{"formula": "amorphous InGaZnO₄", "case": "O atom (bonded to 1 Ga and 2 Zn; 3.39 Å from the defect) at interstitial H (charge +1; as a hydroxyl; nearest metals Zn at 2.3 Å, Zn at 2.3 Å, Zn at 2.6 Å, Zn at 2.6 Å and In at 2.8 Å)", "xc": "LAK on r²SCAN geometries", "remark": "such values missed their lab check; a learned potential made the glass", "electric quadrupole coupling constant C_Q of the O-17 nucleus [MHz]": 3.95}